Formula & System & Functional & Remark & Result \\
\hline
reaction CH3OH* → CH3* + OH* on Ru(0001) precovered with 1.3 cod per nm² & 1.59 nm² cell, cod: 1,5-cyclooctadiene & harmonic transition-state theory on r²SCAN+rVV10//rev-vdW-DF2 & the same calculation in rev-vdW-DF2 missed its lab check on clean surfaces' barriers & log10 of the forward rate coefficient in s⁻¹ at 200 °C -1.8; log10 of the forward rate coefficient in s⁻¹ at 300 °C 0.9; log10 of the forward rate coefficient in s⁻¹ at 400 °C 2.8; log10 of the site-normalized backward rate constant in s⁻¹ at unit coverages, 300 °C -6.9; log10(reaction probability per collision from the gas) at 300 °C, site blocking by the layer ignored -9.0 \\
reaction Si2H6* → SiH3SiH2* + H* on Si-terminated C54-TiSi2(111) precovered with 3.9 (Cp) per nm² & 1.82 nm² of surface per periodic cell & harmonic transition-state theory on RPBE//rev-vdW-DF2 & the layer has a lower arrangement that the search missed; the saddle has no imaginary mode on a rigid slab; getting through the layer probably has a higher barrier; the reactant is unbound in this method, so this means little & log10 of the forward rate coefficient in s⁻¹ at 200 °C -2.6; log10 of the forward rate coefficient in s⁻¹ at 300 °C -0.4; log10 of the forward rate coefficient in s⁻¹ at 400 °C 1.2 \\
reaction Al(N(CH3)3)* → Al* + N(CH3)3* on Rh(111) precovered with 9.9 AlCl per nm² & 1.01 nm² of surface per periodic cell & harmonic transition-state theory on rev-vdW-DF2 & this method missed its lab check on clean surfaces' barriers; the surface itself rearranges; the layer rearranges into a higher form than its reference, and a lower one may exist; an adsorbed state may be short-lived; the saddle has no imaginary mode on a rigid slab & log10 of the forward rate coefficient in s⁻¹ at 200 °C 7.8; log10 of the forward rate coefficient in s⁻¹ at 300 °C 8.8; log10 of the forward rate coefficient in s⁻¹ at 400 °C 9.5 \\
dissociation of adsorbed CH$_{3}$C(CH$_{3}$)NH into CH$_{3}$C(CH$_{3}$)N* and H* on Al-terminated NiAl(100) & - & harmonic transition-state theory on RPBE//rev-vdW-DF2 & - & log10 of the forward rate coefficient in s⁻¹ at 200 °C 3.1; log10 of the forward rate coefficient in s⁻¹ at 300 °C 5.2; log10 of the forward rate coefficient in s⁻¹ at 400 °C 6.7; log10 of the site-normalized backward rate constant in s⁻¹ at unit coverages, 300 °C -1.3; reactive sticking coefficient at 300 °C (log10) -1.2 \\
surface step Al(CH$_{3}$CH(CH$_{2}$)CH$_{3}$)3(a) → Al(CH$_{3}$CH(CH$_{2}$)CH$_{3}$)2(a) + CH$_{3}$CH(CH$_{2}$)CH$_{3}$(a) over the Al-terminated (100) surface of RuAl & - & harmonic transition-state theory on rev-vdW-DF2 & this method missed its lab check on barriers & log10 of the forward rate coefficient in s⁻¹ at 200 °C 5.9; log10 of the forward rate coefficient in s⁻¹ at 300 °C 7.3; log10 of the forward rate coefficient in s⁻¹ at 400 °C 8.2 \\
Al(CH$_{3}$O)I$_{2}$* → Al(CH$_{3}$O)I* + I* step on Al-terminated D0₂₃-ZrAl$_{3}$(110) & - & harmonic transition-state theory on rev-vdW-DF2 & this method missed its lab check on barriers & log10 of the forward rate coefficient in s⁻¹ at 200 °C 11.8; log10 of the forward rate coefficient in s⁻¹ at 300 °C 11.9; log10 of the forward rate coefficient in s⁻¹ at 400 °C 11.9; log10 of the site-normalized backward rate constant in s⁻¹ at unit coverages, 300 °C 11.8; reactive sticking coefficient at 300 °C (log10) 0.0 \\
dissociation of adsorbed Hf(NH$_{3}$)F$_{2}$ into adsorbed Hf(NH$_{3}$)F and F on the Hf/N-terminated HfN(100) surface & - & harmonic transition-state theory on RPBE//rev-vdW-DF2 & - & log10 of the forward rate coefficient in s⁻¹ at 200 °C -2.8; log10 of the forward rate coefficient in s⁻¹ at 300 °C -0.4; log10 of the forward rate coefficient in s⁻¹ at 400 °C 1.4; log10 of the site-normalized backward rate constant in s⁻¹ at unit coverages, 300 °C 6.8 \\
Ir(100): SiH$_{2}$OC(CF$_{3}$)(CHC(CF$_{3}$)(O))* -> SiHOC(CF$_{3}$)(CHC(CF$_{3}$)(O))* + H* & - & harmonic transition-state theory on rev-vdW-DF2 & this method missed its lab check on barriers; no saddle was found on the path & log10 of the forward rate coefficient in s⁻¹ at 200 °C 12.1; log10 of the forward rate coefficient in s⁻¹ at 300 °C 12.4; log10 of the forward rate coefficient in s⁻¹ at 400 °C 12.6; log10 of the site-normalized backward rate constant in s⁻¹ at unit coverages, 300 °C 1.2 \\
reaction MoH2(EtCp)2* → MoH2(cyclo[C(CH2CH2)CHCHCHCH])(EtCp)* + H* on Mo(110) & - & harmonic transition-state theory on RPBE//rev-vdW-DF2 & an adsorbate's ring lies on the surface, and has nearly left its metal; it probably has a faster way to split & log10 of the forward rate coefficient in s⁻¹ at 200 °C 3.0; log10 of the forward rate coefficient in s⁻¹ at 300 °C 4.6; log10 of the forward rate coefficient in s⁻¹ at 400 °C 5.8; log10 of the site-normalized backward rate constant in s⁻¹ at unit coverages, 300 °C 3.0 \\
CH$_{3}$C* → CH$_{3}$* + C* on aluminum/copper-terminated θ-CuAl$_{2}$(101) & - & harmonic transition-state theory on r²SCAN+rVV10//rev-vdW-DF2 & the same calculation in rev-vdW-DF2 missed its lab check on barriers & log10 of the forward rate coefficient in s⁻¹ at 200 °C -3.2; log10 of the forward rate coefficient in s⁻¹ at 300 °C -0.3; log10 of the forward rate coefficient in s⁻¹ at 400 °C 1.7 \\
Co(CO)$_{3}$(NO)_ad → Co(CO)$_{2}$(NO)_ad + CO_ad on Co-precovered CoSi$_{2}$(111) (Si-term., 5.4 Co_ad/nm²) & 1.12 nm² of surface per periodic cell & harmonic transition-state theory on r²SCAN+rVV10//rev-vdW-DF2 & the same calculation in rev-vdW-DF2 missed its lab check on clean surfaces' barriers; may include the slab's own magnetism; an adsorbed state may be short-lived; it may split as it lands; no saddle was found on the path; may be too fast, as any rise to the separated fragments isn't counted & log10 of the forward rate coefficient in s⁻¹ at 200 °C 13.0; log10 of the forward rate coefficient in s⁻¹ at 300 °C 13.1; log10 of the forward rate coefficient in s⁻¹ at 400 °C 13.1 \\
reaction HF* → F* + H* on Si-terminated MnP-type RhSi(011) (axes b < a < c) precovered with 10.1 F per nm² & 1.58 nm² of surface per periodic cell & harmonic transition-state theory on rev-vdW-DF2 & this method missed its lab check on clean surfaces' barriers; the surface itself rearranges; the layer rearranges into a lower form than its reference; the layer has a lower arrangement that the search missed; counts from the reactant's rearranged layer; the top may be too high, as its layer is in a higher form than the reactant's; may include a further rebuilding of the surface & log10 of the forward rate coefficient in s⁻¹ at 200 °C 8.5; log10 of the forward rate coefficient in s⁻¹ at 300 °C 9.2; log10 of the forward rate coefficient in s⁻¹ at 400 °C 9.7 \\
reaction Ni(CH3CH(CH2)NC(CH3)NCH(CH3)CH3)(iPr-amd)* → Ni(iPr-amd)* + CH3CH(CH2)NC(CH3)NCH(CH3)CH3* on Ni/Si-terminated NiSi(010) (axes b < a < c) & iPr-amd: N,N'-diisopropylacetamidinate & harmonic transition-state theory on optB88-vdW//rev-vdW-DF2 & the same calculation in rev-vdW-DF2 missed its lab check on barriers; the surface itself rearranges; no saddle, as the path falls straight to the products & log10 of the forward rate coefficient in s⁻¹ at 200 °C 11.9; log10 of the forward rate coefficient in s⁻¹ at 300 °C 12.0; log10 of the forward rate coefficient in s⁻¹ at 400 °C 12.0 \\
dissociation of adsorbed TiCl$_{2}$ into adsorbed TiCl and Cl on the Si/Ti-terminated Ti$_{5}$Si$_{3}$(0001) surface & - & harmonic transition-state theory on RPBE//rev-vdW-DF2 & the program warned about an electronic state & log10 of the forward rate coefficient in s⁻¹ at 200 °C 8.7; log10 of the forward rate coefficient in s⁻¹ at 300 °C 9.4; log10 of the forward rate coefficient in s⁻¹ at 400 °C 9.8; log10 of the site-normalized backward rate constant in s⁻¹ at unit coverages, 300 °C 6.6 \\
reaction Ni(CH3C(CH2)CH3)Cl* → NiCl* + CH3C(CH2)CH3* on Al-terminated Ni2Al3(10-11) & - & harmonic transition-state theory on r²SCAN+rVV10//rev-vdW-DF2 & the same calculation in rev-vdW-DF2 missed its lab check on barriers & log10 of the forward rate coefficient in s⁻¹ at 200 °C 5.0; log10 of the forward rate coefficient in s⁻¹ at 300 °C 6.6; log10 of the forward rate coefficient in s⁻¹ at 400 °C 7.7; log10 of the site-normalized backward rate constant in s⁻¹ at unit coverages, 300 °C 4.6 \\
surface reaction SiBr$_{3}$N(CH$_{3}$)$_{2}$* → SiBr$_{2}$N(CH$_{3}$)$_{2}$* + Br* over ZrSi$_{2}$(021), Si-terminated, axes c < a < b & - & harmonic transition-state theory on optB88-vdW//rev-vdW-DF2 & the same calculation in rev-vdW-DF2 missed its lab check on barriers & log10 of the forward rate coefficient in s⁻¹ at 200 °C 9.6; log10 of the forward rate coefficient in s⁻¹ at 300 °C 10.1; log10 of the forward rate coefficient in s⁻¹ at 400 °C 10.4; log10 of the site-normalized backward rate constant in s⁻¹ at unit coverages, 300 °C -3.7; reactive sticking coefficient at 300 °C (log10) -0.7 \\